DFT results

At the rev-vdW-DF2//r²SCAN+rVV10 level, the reaction C2H3O2* + NH3 → AcOH + NH2* at a full inhibitor layer of acetic acid (bound by AcOH → C2H3O2* + ½ H2; 6.7 per nm²) on bare Cu(111) (1.48 nm² cell) (remark: r2SCAN+rVV10 missed its lab check on layers' densities and losses; includes a rearrangement of the surface; other bonds change too) shows an Ea from the adsorbed state of 0.72 eV.